Ag2In2TeSe3 (C2) (at 300 K) was studied in r2SCAN+rVV10, where its median free path ℓ of the phonons that carry heat equals 7.4 nm, its median v$_{g}$ of heat-carrying phonons equals 1.4 km s⁻¹ and its median lifetime of heat-carrying phonons equals 6.0 ps. Within DFT-r2SCAN, GeB$_{4}$O$_{7}$ (Pmn2$_{1}$) (evaluated at temperature T = 600 K) is found to have a median free path ℓ of the phonons that carry heat of 24 nm, a median v$_{g}$ of heat-carrying phonons of 4.5 km s⁻¹ and a median lifetime of heat-carrying phonons of 5.6 ps. Within DFT-r2SCAN, M'-type yttrium orthotantalate (evaluated at temperature T = 600 K) is found to have a median free path ℓ of the phonons that carry heat of 8.6 nm, a median v$_{g}$ of heat-carrying phonons of 2.9 km s⁻¹ and a median lifetime of heat-carrying phonons of 2.9 ps. Within DFT-r2SCAN, Cd3BeS4 (P-43m) (at 300 K) is found to have a median free path ℓ of the phonons that carry heat of 110 nm, a median v$_{g}$ of heat-carrying phonons of 2.2 km s⁻¹ and a median lifetime of heat-carrying phonons of 38 ps. Within DFT-r2SCAN, KSbO$_{2}$ (C2/c) (evaluated at temperature T = 300 K) is found to have a median free path ℓ of the phonons that carry heat of 16 nm, a median v$_{g}$ of heat-carrying phonons of 2.3 km s⁻¹ and a median lifetime of heat-carrying phonons of 7.1 ps. Within DFT-r2SCAN, BiMgO$_{5}$As (P$\bar{1}$) (evaluated at temperature T = 300 K) is found to have a median free path ℓ of the phonons that carry heat of 52 nm, a median v$_{g}$ of heat-carrying phonons of 2.4 km s⁻¹ and a median lifetime of heat-carrying phonons of 19 ps. Within DFT-r2SCAN, AlMgY$_{3}$S$_{7}$ (P6$_{3}$) (evaluated at temperature T = 300 K) is found to have a median free path ℓ of the phonons that carry heat of 34 nm, a median v$_{g}$ of heat-carrying phonons of 2.9 km s⁻¹ and a median lifetime of heat-carrying phonons of 9.3 ps. wolframite-type gallium orthotantalate (evaluated at temperature T = 300 K) was studied in DFT-r2SCAN, where its median free path ℓ of the phonons that carry heat equals 41 nm, its median v$_{g}$ of heat-carrying phonons equals 3.0 km s⁻¹ and its median lifetime of heat-carrying phonons equals 12 ps. Within DFT-r2SCAN, NbHfLaO$_{6}$ (P$\bar{3}$1c) (evaluated at temperature T = 600 K) is found to have a median free path ℓ of the phonons that carry heat of 6.4 nm, a median v$_{g}$ of heat-carrying phonons of 2.4 km s⁻¹ and a median lifetime of heat-carrying phonons of 2.5 ps. Within DFT-r2SCAN, BiGaRuO6 (P42nm) (at 600 K) is found to have a median free path ℓ of the phonons that carry heat of 20 nm, a median v$_{g}$ of heat-carrying phonons of 3.0 km s⁻¹ and a median lifetime of heat-carrying phonons of 6.3 ps. ordered Mg$_{0.25}$Zn$_{0.75}$S (I$\bar{4}$2m) (evaluated at temperature T = 300 K) was studied in DFT-r2SCAN, where its median free path ℓ of the phonons that carry heat equals 310 nm, its median v$_{g}$ of heat-carrying phonons equals 2.9 km s⁻¹ and its median lifetime of heat-carrying phonons equals 100 ps. InBi$_{2}$YO$_{6}$ (P2$_{1}$/c) (evaluated at temperature T = 300 K) was studied in DFT-r2SCAN, where its median free path ℓ of the phonons that carry heat equals 30 nm, its median v$_{g}$ of heat-carrying phonons equals 2.3 km s⁻¹ and its median lifetime of heat-carrying phonons equals 14 ps. β-HfNBr (R-3m) (at 300 K) was studied in r2SCAN+rVV10, where its median free path ℓ of the phonons that carry heat equals 40 nm, its median v$_{g}$ of heat-carrying phonons equals 2.4 km s⁻¹ and its median lifetime of heat-carrying phonons equals 16 ps. MnOF (C2/m) (evaluated at temperature T = 600 K) was studied in r2SCAN+U, where its median free path ℓ of the phonons that carry heat equals 11 nm, its median v$_{g}$ of heat-carrying phonons equals 3.9 km s⁻¹ and its median lifetime of heat-carrying phonons equals 2.5 ps. IrIn$_{2}$O$_{6}$ (Pnnm) (evaluated at temperature T = 300 K) was studied in DFT-r2SCAN, where its median free path ℓ of the phonons that carry heat equals 50 nm, its median v$_{g}$ of heat-carrying phonons equals 2.3 km s⁻¹ and its median lifetime of heat-carrying phonons equals 19 ps. AgY$_{3}$GeS$_{7}$ (P6$_{3}$) (evaluated at temperature T = 300 K) was studied in DFT-r2SCAN, where its median free path ℓ of the phonons that carry heat equals 16 nm, its median v$_{g}$ of heat-carrying phonons equals 2.2 km s⁻¹ and its median lifetime of heat-carrying phonons equals 7.4 ps. Within r2SCAN+rVV10, monoclinic indium(II) selenide (evaluated at temperature T = 300 K) is found to have a median free path ℓ of the phonons that carry heat of 40 nm, a median v$_{g}$ of heat-carrying phonons of 1.8 km s⁻¹ and a median lifetime of heat-carrying phonons of 22 ps. Ga$_{3}$Na$_{4}$Si$_{3}$O$_{12}$Br (P$\bar{4}$3n) (evaluated at temperature T = 300 K) was studied in DFT-r2SCAN, where its median free path ℓ of the phonons that carry heat equals 80 nm, its median v$_{g}$ of heat-carrying phonons equals 2.5 km s⁻¹ and its median lifetime of heat-carrying phonons equals 19 ps. cadmium diarsenide (I4$_{1}$22) (evaluated at temperature T = 600 K) was studied in r2SCAN+rVV10, where its median free path ℓ of the phonons that carry heat equals 27 nm, its median v$_{g}$ of heat-carrying phonons equals 1.9 km s⁻¹ and its median lifetime of heat-carrying phonons equals 13 ps. CaFe3O(PO4)3 (P21/m) (at 300 K) was studied in r2SCAN+U, where its median free path ℓ of the phonons that carry heat equals 17 nm, its median v$_{g}$ of heat-carrying phonons equals 3.0 km s⁻¹ and its median lifetime of heat-carrying phonons equals 5.7 ps. FeCo (Fd-3m) (at 600 K) was studied in DFT-r2SCAN, where its median free path ℓ of the phonons that carry heat equals 18 nm, its median v$_{g}$ of heat-carrying phonons equals 3.0 km s⁻¹ and its median lifetime of heat-carrying phonons equals 6.0 ps. Within r2SCAN+U+rVV10, RhCrBr$_{6}$ (C2) (evaluated at temperature T = 600 K) is found to have a median free path ℓ of the phonons that carry heat of 16 nm, a median v$_{g}$ of heat-carrying phonons of 1.8 km s⁻¹ and a median lifetime of heat-carrying phonons of 8.0 ps. Within r2SCAN+U, SnCrAlO$_{6}$ (P4$_{2}$nm) (evaluated at temperature T = 300 K) is found to have a median free path ℓ of the phonons that carry heat of 39 nm, a median v$_{g}$ of heat-carrying phonons of 4.1 km s⁻¹ and a median lifetime of heat-carrying phonons of 8.2 ps. InIr$_{2}$Nb$_{2}$Sb (I$\bar{4}$2d) (evaluated at temperature T = 600 K) was studied in DFT-r2SCAN, where its median free path ℓ of the phonons that carry heat equals 39 nm, its median v$_{g}$ of heat-carrying phonons equals 2.5 km s⁻¹ and its median lifetime of heat-carrying phonons equals 13 ps.